Computed values

1. YNi3AlB (P6/mmm), neutral Al-on-Y antisite (next to 6 B, 12 Ni and 2 Y), 36-atom cell, from the pure elements: SevenNet-l3i5 (machine-learned potential) ΔE_f 1.44 eV
2. MgZn2SSe2 (I-4m2), neutral S vacancy, 54-atom cell, from the pure elements: PET-MAD-S 1.6+D3(BJ) (machine-learned potential) ΔE_f 4.32 eV
3. ordered Hf0.5Ti1.5Ga (#26), neutral titanium interstitial, 24-atom cell, from the pure elements: HSE06 (remark: doubtful: it includes the strain energy of another functional's geometry) ΔE_f 2.48 eV
4. Ca2Pt3Zn (#166), neutral zinc monovacancy, 24-atom cell, from the pure elements: MACE-MPA-0 (machine-learned potential) ΔE_f 1.54 eV
5. MgMnBi2S4Cl2 (#12), neutral bismuth monovacancy, 30-atom cell, from the pure elements: r²SCAN (remark: not the ground state) ΔE_f 2.76 eV
6. InGa2Te3, neutral tellurium monovacancy (site 2 of 6) in a sheet, 36-atom cell, from the pure elements: SevenNet-0+D3(BJ) (machine-learned potential) ΔE_f 1.68 eV
7. Au3Ag2 (#139), neutral silver interstitial, 25-atom cell, Ag-rich: LDA (remark: doubtful: it includes the strain energy of another functional's geometry) ΔE_f 2.34 eV
8. W3B2 (#127), neutral tungsten monovacancy (6-fold site), 30-atom cell, W-rich: rev-vdW-DF2 (remark: doubtful: it includes the strain energy of another functional's geometry) ΔE_f 1.82 eV